First-principles data

the gas-phase reaction cyclo[C(CH2CH3)CH2CH2CH2CH] → cyclo[C(CH2CH3)CH2CH2CHCH] + H was studied in optB88-vdW//PBE0-D3(BJ) (remark: not checked against measurements), where its reaction enthalpy at 298 K equals 336.6 kJ mol⁻¹.
Within PW6B95-D3(BJ)//ωB97X-D3(BJ), the gas-phase ligand exchange MoH2Cp2 + SiH2Cl2 → MoHCp2Cl + SiH3Cl (remark: not checked against measurements) is found to have an enthalpy of reaction at 298 K of 28.3 kJ mol⁻¹.
Within PW6B95-D3(BJ)//ωB97X-D3(BJ), the gas-phase reaction HfCpCl3 + SiF(OH)(OSiH3)2 → Hf(OSiF(OSiH3)2)CpCl2 + HCl (second reactant: a molecular model of a silanol beside a fluoride; surface modeled: silica) (remark: not checked against measurements) is found to have an enthalpy of reaction at 298 K of -10.6 kJ mol⁻¹.
the gas-phase reaction SiF3N(CH3)2 → SiF3NCH3 + CH3 was studied in ωB97M-V//PBE0-D3(BJ), where its reaction enthalpy at 298 K equals 372.8 kJ mol⁻¹.
Within r2SCAN+rVV10//PBE0-D3(BJ), the gas-phase reaction Al(CH2CHCH2)Cl2 → AlCl2 + CH2CHCH2 (remark: not checked against measurements) is found to have a reaction enthalpy at 298 K of 252.0 kJ mol⁻¹.
the gas-phase reaction Zn(C2H5)(acac) → Zn(acac) + C2H5 (acac: acetylacetonate) was studied in CCSD(T)//PBE0-D3(BJ) (remark: not checked against measurements), where its reaction enthalpy at 298 K equals 295.1 kJ mol⁻¹.
the gas-phase abstraction IrH(CO)4 + CH3 → Ir(CO)4 + CH4 was studied in ωB97M-V//ωB97X-D3(BJ) (remark: this method missed its lab check on transition metals' reaction enthalpies; strong spin-orbit coupling is left out), where its enthalpy of reaction at 298 K equals -126.1 kJ mol⁻¹, its reaction Gibbs free energy (T = 100 °C, p = 1 bar) equals -122.3 kJ mol⁻¹, its reaction Gibbs free energy (T = 200 °C, p = 1 bar) equals -120.9 kJ mol⁻¹, its reaction Gibbs free energy (T = 300 °C, p = 1 bar) equals -119.2 kJ mol⁻¹ and its reaction Gibbs free energy (T = 400 °C, p = 1 bar) equals -117.4 kJ mol⁻¹.
Within rev-vdW-DF2//PBE0-D3(BJ), the gas-phase reaction AlCp → Al + Cp (remark: not checked against measurements) is found to have a reaction enthalpy at 298 K of 380.6 kJ mol⁻¹.